Task: estimate the hybrid DFT (HSE06) result for the C interstitial (C_i) in monoclinic ZrO2 (charge +3, spin 1/2, about C1 symmetry, nucleus: Zr with 7 O at 2.03 to 2.25 Å and 1 C at 2.65 Å, 2.65 Å from the atom with the most spin) (remark: this charge is never the stable one; the isotropic part is numerically unsure by about 3 MHz; the isotropic part lacks core polarization).
Answer: ⁹¹Zr isotropic hyperfine coupling constant -9.80 MHz